Simulation summary

slab model of the monoclinic Hf0.5Zr0.5O2 (-111) surface (P21/c, free-standing, 6 cation layers), Hf and Zr in alternate planes, with 2 H2O taken up on each face, doped with 1 La for Hf and 1 interstitial H per 44 Å² cell, dopants in the outermost cation layer at the face with the higher vacuum level before doping | r2SCAN+rVV10 (remark: this method missed its lab check) | ΔE_seg referenced to the film's central layers (negative if exothermic) -1.470 eV per La
a free-standing (001) film of 6 cation layers cut from antipolar orthorhombic (Pbca) HfO2, indexed on a 10.0 × 5.2 × 5.0 Å cell, bare, doped with 1 La for Hf and 1 interstitial H per 52 Å² cell, dopants in the outermost cation layer | LDA on r2SCAN+rVV10 geometries (remark: the same calculation in r2SCAN+rVV10 missed its lab check; includes a rearrangement of a face with the dopants in the middle) | ΔE_seg referenced to the film's central layers (negative if exothermic) -2.344 eV per La